Relaxed structures from a DFT study of a Si vacancy near the interface of HfO2/SiO2 on Si(110)

They can include metastable forms and reference structures, such as a clean host or a free molecule. Learned potentials proposed many of the starting structures, and made any amorphous part.

A periodic cell (H4Hf34O130Si121, charge -3, net moment 1 μB), relaxed in r2SCAN:
289
Lattice="10.8885 0 0 0 11.549 0 -0.6497 0.8591 35.8661" pbc="T T T"
Si 2.389 5.867 0.195
Si 8.015 6.011 0.302
Si 1.163 7.925 0.343
Si 6.708 7.988 0.291
Si 2.531 9.881 0.266
Si 6.751 3.975 0.377
Si 7.902 10.054 0.369
Si 6.488 0.392 0.543
Si 2.581 2.15 0.499
Si 1.219 0.244 0.58
Si 8.095 2.063 0.552
Si 1.096 3.952 0.557
Si 3.918 5.973 2.103
Si 5.295 7.921 2.208
Si 3.875 9.81 2.241
Si 5.348 4.076 2.301
Si 9.326 5.985 2.297
Si 10.712 7.925 2.313
Si 9.313 9.869 2.307
Si 5.176 0.214 2.424
Si 3.925 2.187 2.407
Si 10.767 0.176 2.48
Si 9.426 2.103 2.454
Si 10.69 4.062 2.47
Si 2.594 5.988 4.145
Si 7.992 6.006 4.236
Si 1.184 7.891 4.24
Si 6.608 7.903 4.188
Si 2.58 9.782 4.236
Si 1.255 0.181 4.34
Si 6.606 0.208 4.296
Si 7.98 2.124 4.302
Si 2.544 2.163 4.309
Si 1.206 4.089 4.332
Si 6.647 4.074 4.264
Si 7.976 9.827 4.257
Si 3.925 5.979 6.127
Si 5.233 0.221 6.216
Si 10.723 0.203 6.194
Si 9.36 2.137 6.227
Si 5.292 4.06 6.192
Si 10.718 4.087 6.237
Si 9.344 5.983 6.161
Si 5.338 7.858 6.167
Si 10.742 7.886 6.189
Si 3.96 9.794 6.174
Si 9.365 9.811 6.18
Si 3.857 2.183 6.259
Si 1.211 0.234 8.083
Si 6.702 4.026 8.093
Si 2.555 5.967 8.079
Si 6.742 7.758 8.083
Si 1.245 7.927 8.104
Si 7.982 9.759 8.106
Si 2.582 9.855 8.089
Si 6.638 11.726 8.094
Si 8.031 2.076 8.187
Si 2.409 2.276 8.173
Si 8.228 5.84 8.221
Si 0.942 4.248 8.312
Si 5.303 7.847 9.949
Si 10.623 11.719 9.874
Si 3.855 2.176 10.038
Si 9.544 2.273 10.002
Si 5.334 4.025 10.022
Si 10.071 5.358 10.013
Si 3.925 5.925 10.043
Si -0.13 7.706 10
Si 9.4 9.702 9.991
Si 3.952 9.81 10.03
Si 5.252 11.767 9.997
Si 8.333 5.815 11.66
Si 6.855 7.728 11.698
Si 1.129 11.764 11.702
Si 2.221 2.305 11.776
Si 6.905 3.965 11.82
Si 8.164 1.993 11.909
Si 1.29 7.885 11.864
Si 8.033 9.765 11.92
Si 6.67 11.749 11.878
Si 0.815 4.249 11.968
Si 2.553 5.938 12.009
Si 2.54 9.865 11.951
Si 3.729 2.397 13.535
Si 5.386 4.071 13.523
Si 5.084 0.465 13.582
Si 5.491 7.953 13.585
Si 4.16 9.885 13.68
Si -0.109 11.693 13.659
Si 4.112 6 13.79
Si 9.307 5.955 13.786
Si -0.057 7.756 13.751
Si 9.514 9.666 13.804
Si 9.27 1.9 14.048
Si 10.516 3.992 14.14
O 1.26 11.791 14.643
H 8.265 6.235 14.818
H 5.72 0.778 14.876
O 6.435 8.325 14.884
O 3.237 2.805 15.102
O 5.618 3.892 15.203
O 0.836 7.798 15.179
O 8.291 1.458 15.348
O 3.555 5.495 15.305
O 8.822 9.333 15.29
O 3.93 9.571 15.309
O 0.31 4.184 15.682
Si 4.093 4.02 15.838
Si 7.321 9.214 15.882
O 6.876 10.774 16.057
Si 1.305 11.498 16.211
O 0.457 10.139 16.446
Si 7.668 0.566 16.559
Si 0.941 8.597 16.562
Si 3.499 9.836 16.817
O 2.78 11.292 16.833
O 0.613 1.141 16.997
Si -0.082 4.457 17.204
O 2.449 8.635 17.157
O 7.197 8.459 17.3
O 4.022 3.895 17.436
O 9.448 5.34 17.367
O 6.609 1.417 17.465
O 8.838 11.616 17.586
O -0.006 7.974 17.692
O 1.102 5.206 18.03
O 4.568 9.853 18.04
O 10.457 3.125 18.056
Si 0.529 1.89 18.396
O 7.081 5.849 18.611
Si 8.67 5.718 18.706
O 1.974 2.287 19.038
Si 6.547 1.768 19.053
Hf 6.866 7.897 19.122
O 9.006 7.295 19.153
Si 10.513 7.955 19.24
O 7.357 3.119 19.356
Hf 3.73 3.604 19.368
Hf 9.161 11.103 19.441
O -0.06 0.958 19.619
O 5.036 2.003 19.635
Si 1.296 5.493 19.631
O 4.768 7.833 19.602
Si 4.228 9.414 19.583
O 7.769 9.573 19.793
O 7.302 0.56 19.89
O 2.875 5.535 19.895
O 0.603 6.929 20.011
O 10.416 9.398 19.972
O 9.013 4.965 20.103
O 2.737 9.749 20.057
O 0.608 4.323 20.512
O 5.062 4.759 20.467
Hf 7.009 4.494 20.734
O 5.248 10.038 20.667
O 6.708 6.685 20.992
Hf 1.662 1.458 21.072
O 3.073 2.9 21.194
Hf 4.463 6.589 21.354
Hf 6.928 10.708 21.5
O 9.05 11.265 21.498
O 3.196 11.957 21.721
Hf 10.11 4.662 21.926
O 3.07 7.944 21.966
O 0.731 11.187 21.987
O 6.38 3.043 22.086
O 9.551 7.398 22.082
Hf 2.487 9.974 22.071
Hf 4.578 2.035 22.247
Hf 9.982 9.405 22.201
O 7.805 9.17 22.536
O 8.079 4.99 22.555
O 5.797 11.918 22.568
O 9.473 2.849 22.655
O 3.379 5.597 22.79
Hf 7.718 7.104 22.776
O 1.047 2.13 22.851
O 0.937 8.773 22.915
O 0.523 5.539 23.02
O 5.593 7.404 23.074
Hf 10.169 0.856 23.216
Hf 1.784 6.992 23.429
Hf 7.608 2.892 23.725
O 3.767 10.005 23.718
O 3.657 3.038 23.838
O 8.28 0.983 23.943
O 9.776 10.466 23.871
O 5.927 4.758 24.458
Hf 4.902 11.681 24.493
Hf 3.967 4.922 24.567
Hf 4.912 8.516 24.582
O 6.303 10.102 24.6
O 6.002 1.912 24.704
O 8.31 6.764 24.748
Hf 1.878 2.354 24.767
O 3.313 7.16 24.825
O 0.161 1.149 25.023
O 3.079 0.805 25.28
O 2.002 4.352 25.328
O 0.648 6.858 25.368
Hf 8.259 10.581 25.372
O 7.907 3.537 25.632
Hf 7.119 5.472 25.992
O 5.841 7.12 26.005
O 9.708 9.269 26.026
Hf 9.76 7.386 26.108
O 8.84 12.048 26.506
O 4.484 9.286 26.576
O 5.249 11.877 26.606
Hf 6.358 2.369 26.681
O 3.834 5.48 26.686
Hf 1.683 5.732 26.829
O 1.551 2.085 26.906
O 7.352 9.86 27.053
Hf -0.149 12.095 27.051
O 4.331 2.616 27.179
O 8.543 6.181 27.331
Hf 3.218 0.828 27.389
O 6.172 4.312 27.374
Hf 4.428 7.397 27.448
O 1.7 10.867 27.387
O 0.087 4.689 27.583
O 2.419 7.617 27.613
Hf 5.704 10.253 27.871
O -0.14 7.422 27.981
Hf 1.079 9.076 28.262
Hf 4.354 4.233 28.414
O 6.785 1.742 28.485
O -0.47 1.777 28.505
O 2.41 4.596 28.504
O 10.343 10.473 28.485
Hf 0.995 3.071 28.71
O 5.333 8.557 28.933
Hf 9.726 5.713 28.971
O 4.876 6.108 29.024
O 4.272 11.478 28.997
O 2.587 1.859 29.279
O 7.994 11.365 29.605
O 8.199 4.685 29.745
Si 9.44 10.679 29.821
Si 7.271 1.232 29.925
O 0.141 4.377 30.139
O 1.672 8.999 30.085
O 4.637 3.335 30.314
O 9.084 9.224 30.33
Hf 4.065 1.171 30.576
O 8.305 2.244 30.622
O 9.712 6.803 30.635
Hf 5.318 7.259 30.626
O 5.999 0.971 30.882
O -0.544 11.501 30.874
Si 8.127 3.79 31.08
O 7.18 7.544 31.081
Si 8.737 7.937 31.216
O 3.943 8.436 31.359
Si 2.348 8.51 31.49
O 0.374 2.337 31.626
Si 0.009 3.925 31.706
Si 5.143 4.08 31.718
O 4.781 5.63 31.703
O 6.743 3.937 31.891
O 1.768 7.053 31.898
Si -0.272 0.919 32.123
O 9.348 4.121 32.121
O 3.26 11.785 32.108
O 1.075 4.672 32.661
O 1.953 9.524 32.673
O 4.39 3.134 32.825
O 8.98 8.377 32.755
O 9.245 1.143 32.941
Si 2.246 11.046 33.136
O 0.825 11.804 33.087
Si 1.261 6.213 33.177
O -0.214 6.643 33.642
Si 9.561 7.707 34.088
Si 8.955 1.178 34.528
Si 4.346 3.078 34.462
O 2.245 6.431 34.464
O 2.718 10.97 34.693
O 8.134 2.516 34.943
O 2.803 3.083 34.945
O 8.398 6.911 34.876
O 8.185 11.35 34.925
O 5.036 1.708 35.004
O 5.115 4.426 34.956
H 5.166 8.82 34.956
O 10.253 8.85 35
O -0.5 1.287 35.224
H -0.482 4.637 35.269

A periodic cell (H4Hf34O130Si121, charge -3, net moment 1 μB), relaxed in r2SCAN:
289
Lattice="10.8885 0 0 0 11.549 0 -0.6497 0.8591 35.8661" pbc="T T T"
Si 2.397 5.836 0.186
Si 8.021 5.973 0.302
Si 1.174 7.891 0.337
Si 6.71 7.946 0.284
Si 2.539 9.848 0.26
Si 6.752 3.939 0.367
Si 7.904 10.013 0.35
Si 6.489 0.353 0.521
Si 8.094 2.026 0.53
Si 2.584 2.113 0.479
Si 1.104 3.92 0.539
Si 1.218 0.207 0.57
Si 3.917 5.933 2.103
Si 5.302 7.874 2.206
Si 3.88 9.766 2.233
Si 5.349 4.039 2.292
Si 9.335 5.943 2.3
Si 10.725 7.882 2.306
Si 9.322 9.817 2.285
Si 5.178 0.17 2.402
Si 3.928 2.147 2.386
Si 9.43 2.066 2.425
Si 10.762 0.136 2.466
Si 10.699 4.02 2.455
Si 2.591 5.941 4.15
Si 1.188 7.849 4.239
Si 6.607 7.84 4.193
Si 2.575 9.748 4.221
Si 7.987 9.76 4.233
Si 1.253 0.144 4.32
Si 6.633 0.141 4.252
Si 2.55 2.122 4.288
Si 7.976 2.076 4.263
Si 1.202 4.045 4.327
Si 6.653 4.035 4.252
Si 8.013 5.954 4.25
Si 5.288 7.809 6.149
Si 5.279 0.157 6.169
Si 10.725 0.151 6.176
Si 3.929 2.099 6.193
Si 9.364 2.091 6.17
Si 5.293 4.025 6.176
Si 3.877 5.912 6.163
Si 9.364 5.926 6.191
Si 10.743 7.838 6.188
Si 3.957 9.752 6.151
Si 9.364 9.764 6.165
Si 10.738 4.011 6.252
Si 1.248 11.689 8.04
Si 2.515 2.136 8.079
Si 8.044 2.095 8.125
Si 6.684 4.025 8.089
Si 2.47 5.804 8.127
Si 1.236 7.826 8.105
Si 6.671 7.794 8.063
Si 2.589 9.758 8.077
Si 7.975 9.759 8.088
Si 6.653 11.729 8.077
Si 8.125 5.902 8.195
Si 0.961 3.92 8.331
Si 10.676 11.722 9.844
Si 9.632 2.287 9.876
Si 5.255 7.837 9.948
Si 3.864 2.144 10.02
Si 5.326 4.008 10.022
Si 9.71 5.668 10.031
Si 3.895 5.892 10.047
Si -0.151 7.802 10.004
Si 3.947 9.809 10.028
Si 9.384 9.759 9.981
Si 5.273 11.763 9.984
Si 6.754 7.828 11.746
Si 1.138 11.773 11.708
Si 2.25 2.3 11.787
Si 6.9 4.009 11.819
Si 8.186 5.958 11.777
Si 6.743 11.83 11.826
Si 8.26 2.102 11.87
Si 1.283 7.886 11.873
Si 8.03 9.816 11.919
Si 2.536 9.877 11.95
Si 0.829 4.215 12.014
Si 2.532 5.922 12.015
Si 5.156 0.509 13.541
Si 3.761 2.401 13.533
Si 5.387 4.093 13.529
Si 5.418 8.004 13.633
Si 4.155 9.956 13.681
Si -0.102 11.707 13.665
Si 4.092 6.013 13.795
Si 9.309 5.979 13.829
Si -0.061 7.78 13.762
Si 9.507 9.687 13.803
Si 9.301 1.935 14.053
Si 10.552 4.013 14.158
O 1.26 11.79 14.661
H 5.789 0.789 14.842
H 8.331 6.251 14.924
O 6.391 8.354 14.919
O 3.258 2.792 15.103
O 5.62 3.916 15.207
O 0.839 7.842 15.183
O 8.302 1.479 15.337
O 3.535 5.489 15.302
O 8.799 9.349 15.277
O 3.926 9.752 15.324
O 0.32 4.213 15.71
Si 4.091 4.022 15.838
Si 7.305 9.243 15.892
O 6.877 10.806 16.069
Si 1.276 11.532 16.238
O 0.436 10.166 16.478
Si 7.677 0.596 16.558
Si 0.95 8.631 16.571
Si 3.491 9.92 16.841
O 2.729 11.351 16.916
O 0.564 1.188 16.987
O 2.471 8.682 17.133
Si -0.077 4.487 17.228
O 7.201 8.49 17.313
O 4.016 3.905 17.436
O 9.457 5.374 17.379
O 6.621 1.455 17.461
O 8.841 11.642 17.589
O 0.031 7.983 17.709
O 10.448 3.162 18.087
O 1.11 5.229 18.053
O 4.568 9.908 18.056
Si 0.516 1.917 18.401
O 7.087 5.873 18.617
Si 8.675 5.745 18.717
O 1.968 2.303 19.036
Si 6.553 1.791 19.052
Hf 6.867 7.918 19.13
O 9.014 7.322 19.157
Si 10.523 7.975 19.251
O 7.367 3.137 19.367
Hf 3.729 3.619 19.369
Hf 9.159 11.122 19.444
O -0.064 0.975 19.622
O 5.038 2.026 19.627
O 4.77 7.859 19.596
Si 4.23 9.44 19.591
Si 1.301 5.516 19.653
O 7.769 9.592 19.805
O 7.298 0.576 19.888
O 2.88 5.561 19.912
O 0.603 6.949 20.036
O 10.419 9.42 19.977
O 9.015 4.991 20.113
O 2.736 9.764 20.062
O 0.613 4.341 20.529
O 5.065 4.775 20.463
Hf 7.01 4.512 20.739
O 5.247 10.053 20.685
O 6.705 6.704 20.996
Hf 1.66 1.47 21.071
O 3.072 2.912 21.191
Hf 4.458 6.604 21.35
Hf 6.931 10.726 21.509
O 9.05 11.285 21.501
O 3.195 11.971 21.723
Hf 10.108 4.681 21.935
O 3.07 7.959 21.969
O 0.731 11.201 21.989
O 6.377 3.061 22.089
O 9.55 7.416 22.09
Hf 2.487 9.989 22.075
Hf 4.576 2.05 22.249
Hf 9.983 9.422 22.206
O 7.807 9.19 22.547
O 8.076 5.008 22.56
O 5.796 11.937 22.572
O 9.472 2.868 22.663
O 3.381 5.612 22.791
Hf 7.716 7.121 22.782
O 1.047 2.143 22.851
O 0.938 8.789 22.921
O 0.521 5.556 23.03
O 5.592 7.417 23.079
Hf 10.167 0.873 23.218
Hf 1.785 7.007 23.434
Hf 7.604 2.906 23.729
O 3.765 10.017 23.722
O 3.656 3.051 23.838
O 8.277 0.997 23.942
O 9.779 10.484 23.875
O 5.928 4.764 24.462
Hf 4.901 11.693 24.495
Hf 3.968 4.935 24.568
Hf 4.911 8.528 24.586
O 6.301 10.114 24.603
O 6.001 1.923 24.71
Hf 1.878 2.365 24.768
O 8.309 6.77 24.752
O 3.313 7.171 24.829
O 0.161 1.164 25.025
O 3.079 0.815 25.282
O 2.003 4.361 25.329
O 0.651 6.868 25.372
Hf 8.258 10.588 25.372
O 7.909 3.546 25.636
Hf 7.119 5.479 25.996
O 5.842 7.128 26.008
O 9.703 9.272 26.021
Hf 9.76 7.39 26.11
O 8.842 12.054 26.504
O 4.484 9.292 26.581
O 5.247 11.883 26.607
Hf 6.361 2.374 26.685
O 3.835 5.486 26.687
Hf 1.683 5.738 26.832
O 1.554 2.091 26.908
O 7.353 9.87 27.055
Hf -0.147 12.099 27.05
O 4.335 2.621 27.183
O 8.543 6.187 27.335
Hf 3.22 0.834 27.391
O 6.175 4.316 27.38
O 1.701 10.872 27.387
Hf 4.431 7.403 27.451
O 0.088 4.693 27.583
O 2.421 7.621 27.614
Hf 5.705 10.26 27.874
O -0.137 7.426 27.982
Hf 1.083 9.079 28.261
Hf 4.354 4.238 28.414
O 6.793 1.733 28.484
O -0.467 1.778 28.505
O 2.41 4.602 28.506
O 10.342 10.469 28.479
Hf 0.998 3.073 28.71
O 5.336 8.562 28.936
Hf 9.727 5.714 28.971
O 4.877 6.113 29.026
O 4.274 11.484 29
O 2.59 1.864 29.283
O 8.004 11.364 29.617
O 8.201 4.686 29.749
Si 9.451 10.675 29.822
Si 7.278 1.23 29.927
O 0.14 4.374 30.138
O 1.677 8.998 30.083
O 4.649 3.337 30.307
O 9.098 9.225 30.346
Hf 4.07 1.174 30.58
O 8.31 2.246 30.621
O 9.718 6.801 30.637
Hf 5.322 7.259 30.627
O 6.004 0.971 30.882
O -0.517 11.496 30.864
Si 8.132 3.79 31.082
O 7.185 7.544 31.074
Si 8.743 7.933 31.22
O 3.947 8.434 31.362
Si 2.352 8.505 31.487
O 0.379 2.333 31.623
Si 0.013 3.919 31.704
Si 5.15 4.077 31.714
O 4.787 5.627 31.704
O 6.749 3.935 31.895
O 1.775 7.045 31.892
Si -0.257 0.91 32.117
O 9.354 4.117 32.124
O 3.272 11.773 32.108
O 1.087 4.662 32.654
O 1.951 9.517 32.67
O 4.394 3.116 32.808
O 8.975 8.356 32.765
O 9.252 1.115 32.928
Si 2.256 11.036 33.133
O 0.84 11.804 33.086
Si 1.273 6.202 33.17
O -0.202 6.628 33.639
Si 9.566 7.682 34.092
Si 4.347 3.047 34.445
Si 8.953 1.141 34.512
O 2.26 6.411 34.456
O 2.728 10.949 34.691
O 8.129 2.48 34.92
O 2.803 3.042 34.923
O 5.111 4.395 34.949
O 8.412 6.875 34.883
O 8.181 11.313 34.902
O 5.041 1.676 34.98
O -0.634 8.825 35.005
H 5.163 8.77 34.952
O -0.508 1.248 35.22
H -0.474 4.605 35.25

A periodic cell (H4Hf34O130Si121, charge -2), relaxed in r2SCAN:
289
Lattice="10.8885 0 0 0 11.549 0 -0.6497 0.8591 35.8661" pbc="T T T"
Si 2.4 5.855 0.198
Si 8.022 5.996 0.297
Si 1.171 7.91 0.342
Si 6.717 7.975 0.287
Si 2.54 9.865 0.274
Si 6.76 3.958 0.365
Si 7.915 10.037 0.365
Si 6.502 0.373 0.542
Si 8.106 2.047 0.543
Si 2.592 2.137 0.491
Si 1.23 0.231 0.577
Si 1.107 3.94 0.554
Si 3.928 5.963 2.103
Si 5.304 7.911 2.207
Si 3.885 9.801 2.244
Si 5.355 4.066 2.291
Si 9.33 5.974 2.293
Si 10.715 7.916 2.309
Si 9.32 9.86 2.305
Si 5.185 0.205 2.421
Si 9.432 2.095 2.449
Si 3.933 2.178 2.4
Si 10.773 0.168 2.475
Si 10.696 4.053 2.466
Si 2.598 5.981 4.143
Si 7.994 5.999 4.232
Si 1.189 7.885 4.236
Si 6.612 7.897 4.19
Si 2.584 9.776 4.237
Si 1.259 0.176 4.337
Si 6.611 0.202 4.294
Si 7.983 2.118 4.298
Si 2.549 2.157 4.303
Si 1.21 4.083 4.329
Si 6.65 4.068 4.258
Si 7.98 9.821 4.254
Si 3.924 5.974 6.129
Si 5.234 0.22 6.212
Si 10.724 0.2 6.191
Si 9.361 2.134 6.225
Si 5.294 4.057 6.187
Si 10.718 4.082 6.234
Si 9.347 5.981 6.155
Si 5.336 7.853 6.168
Si 10.743 7.885 6.184
Si 3.963 9.792 6.176
Si 9.366 9.809 6.178
Si 3.858 2.18 6.255
Si 1.21 0.234 8.082
Si 6.703 4.025 8.09
Si 2.546 5.963 8.079
Si 6.736 7.763 8.089
Si 1.247 7.931 8.098
Si 7.978 9.761 8.101
Si 2.583 9.858 8.089
Si 6.636 11.729 8.092
Si 8.034 2.076 8.19
Si 2.404 2.278 8.168
Si 8.222 5.846 8.211
Si 0.929 4.244 8.315
Si 10.621 11.718 9.874
Si 3.849 2.183 10.033
Si 9.557 2.273 10
Si 5.328 4.033 10.014
Si 10.047 5.415 9.99
Si 3.915 5.931 10.041
Si -0.129 7.735 9.995
Si 5.293 7.854 9.956
Si 9.391 9.713 9.988
Si 3.945 9.819 10.037
Si 5.246 11.775 9.992
Si 8.324 5.841 11.659
Si 6.839 7.749 11.713
Si 1.118 11.779 11.71
Si 2.21 2.32 11.769
Si 6.907 3.981 11.804
Si 8.163 2.007 11.907
Si 1.283 7.904 11.868
Si 8.025 9.781 11.918
Si 6.668 11.765 11.869
Si 0.796 4.257 11.959
Si 2.536 5.948 12.004
Si 2.534 9.884 11.963
Si 3.726 2.415 13.518
Si 5.384 4.093 13.501
Si 5.086 0.489 13.571
Si 5.474 7.976 13.601
Si 4.153 9.916 13.698
Si -0.129 11.716 13.664
Si 4.102 6.019 13.776
Si 9.302 5.974 13.785
Si -0.065 7.779 13.754
Si 9.5 9.687 13.804
Si 9.242 1.921 14.062
Si 10.503 4.004 14.131
O 1.24 11.812 14.657
H 8.259 6.252 14.819
H 5.723 0.825 14.86
O 6.405 8.327 14.925
O 3.241 2.816 15.097
O 5.625 3.912 15.186
O 0.835 7.824 15.186
O 3.551 5.512 15.299
O 8.794 9.375 15.295
O 3.926 9.644 15.343
O 8.258 1.495 15.383
O 0.295 4.203 15.685
Si 4.1 4.037 15.802
Si 7.297 9.249 15.883
O 6.834 10.803 16.071
Si 1.267 11.523 16.222
O 0.429 10.159 16.465
Si 7.609 0.6 16.57
Si 0.935 8.624 16.564
Si 3.477 9.893 16.844
O 2.732 11.336 16.88
O 0.538 1.154 17.001
Si -0.11 4.489 17.193
O 2.438 8.678 17.18
O 7.192 8.524 17.329
O 4.037 3.918 17.414
O 9.431 5.391 17.364
O 6.529 1.421 17.505
O 8.763 11.656 17.629
O -0.011 7.991 17.696
O 1.079 5.23 18.032
O 10.416 3.167 18.063
O 4.541 9.921 18.082
Si 0.481 1.924 18.384
O 7.06 5.885 18.635
Si 8.654 5.763 18.701
O 1.938 2.315 19.011
Si 6.514 1.805 19.078
Hf 6.854 7.947 19.129
O 8.981 7.342 19.158
Si 10.49 8 19.234
O 7.31 3.168 19.338
Hf 3.642 3.714 19.307
Hf 9.121 11.141 19.463
O -0.101 1.005 19.632
Si 1.252 5.541 19.627
Si 4.218 9.483 19.623
O 5.003 2.062 19.732
O 4.77 7.906 19.65
O 2.841 5.59 19.871
O 7.709 9.625 19.874
O 7.257 0.62 19.958
O 0.57 6.973 20.024
O 10.378 9.442 19.968
O 8.999 5.001 20.095
O 2.722 9.793 20.105
O 0.587 4.36 20.509
O 5.021 4.772 20.479
Hf 6.996 4.558 20.711
O 5.21 10.131 20.73
O 6.685 6.718 21.007
Hf 1.608 1.483 21.056
O 2.996 2.967 21.132
Hf 4.474 6.629 21.375
O 9.031 11.298 21.522
Hf 6.904 10.763 21.57
O 3.173 12.034 21.761
Hf 4.59 2.106 21.947
Hf 10.088 4.678 21.926
O 3.078 7.962 22.005
O 0.722 11.207 21.985
O 6.386 3.064 22.052
O 9.531 7.444 22.089
Hf 2.482 10.001 22.109
Hf 9.979 9.434 22.211
O 8.061 5.026 22.535
O 7.781 9.217 22.588
O 5.656 12.01 22.613
O 9.445 2.882 22.679
O 1.012 2.164 22.825
O 3.395 5.578 22.792
Hf 7.711 7.131 22.797
O 0.936 8.787 22.928
O 0.511 5.561 23.005
O 5.589 7.409 23.095
Hf 10.133 0.879 23.21
Hf 1.781 6.992 23.44
O 3.753 2.882 23.716
Hf 7.577 2.92 23.735
O 3.777 10.028 23.737
O 8.233 0.985 23.888
O 9.784 10.492 23.88
O 5.969 4.689 24.439
Hf 4.002 4.821 24.516
Hf 4.863 8.499 24.603
O 6.275 10.134 24.623
Hf 4.964 11.686 24.559
Hf 1.898 2.288 24.732
O 8.321 6.742 24.747
O 6.046 1.882 24.785
O 3.314 7.139 24.833
O 0.179 1.141 25.002
O 3.121 0.766 25.252
O 2.066 4.272 25.259
O 0.671 6.814 25.364
Hf 8.269 10.549 25.388
O 7.95 3.529 25.639
Hf 7.138 5.458 26.003
O 5.852 7.092 25.991
O 9.708 9.23 25.996
Hf 9.784 7.348 26.116
O 8.862 12.034 26.478
O 3.879 5.415 26.636
O 4.493 9.245 26.592
O 5.261 11.815 26.628
Hf 6.436 2.351 26.729
Hf 1.738 5.673 26.79
O 1.587 2.049 26.881
Hf -0.117 12.071 27.041
O 7.36 9.832 27.054
O 4.389 2.571 27.176
O 8.566 6.143 27.325
Hf 3.246 0.797 27.406
O 6.218 4.284 27.394
Hf 4.443 7.343 27.448
O 1.726 10.84 27.373
O 0.131 4.673 27.561
O 2.428 7.545 27.603
Hf 5.72 10.206 27.908
O -0.15 7.427 27.987
Hf 1.102 9.043 28.263
Hf 4.388 4.181 28.418
O 6.8 1.667 28.517
O -0.448 1.763 28.474
O 2.448 4.552 28.465
O 10.368 10.457 28.467
Hf 1.023 3.045 28.705
O 5.347 8.502 28.927
Hf 9.757 5.679 28.977
O 4.885 6.062 29.017
O 4.288 11.441 29.009
O 2.618 1.83 29.26
O 8.008 11.296 29.627
O 8.242 4.62 29.719
Si 9.475 10.638 29.82
Si 7.292 1.166 29.959
O 0.183 4.35 30.125
O 1.711 8.966 30.073
O 4.666 3.295 30.31
O 9.165 9.167 30.31
Hf 4.089 1.141 30.597
O 8.331 2.191 30.623
O 9.725 6.747 30.64
Hf 5.339 7.213 30.633
O 6.017 0.913 30.91
O -0.519 11.481 30.86
O 7.205 7.527 31.043
Si 8.16 3.742 31.068
Si 8.766 7.903 31.211
O 3.971 8.4 31.352
Si 2.375 8.477 31.491
O 0.404 2.307 31.602
Si 0.043 3.896 31.699
Si 5.172 4.037 31.721
O 4.808 5.587 31.699
O 6.773 3.9 31.87
O 1.788 7.023 31.888
Si -0.251 0.894 32.119
O 9.379 4.086 32.1
O 3.276 11.755 32.109
O 1.102 4.649 32.652
O 8.988 8.35 32.746
O 1.978 9.497 32.663
O 4.413 3.087 32.814
O 9.266 1.123 32.933
Si 2.262 11.016 33.144
O 0.844 11.775 33.076
Si 1.275 6.192 33.177
O -0.207 6.617 33.617
Si 9.575 7.684 34.085
Si 8.971 1.159 34.524
Si 4.358 3.05 34.461
O 2.254 6.421 34.46
O 2.73 10.944 34.696
O 8.149 2.499 34.933
O 2.813 3.065 34.932
O 5.131 4.402 34.934
O 8.411 6.894 34.871
O 8.2 11.333 34.917
O 5.045 1.681 35
O -0.613 8.829 34.982
H 5.173 8.81 34.952
O -0.479 1.27 35.209
H -0.47 4.63 35.263
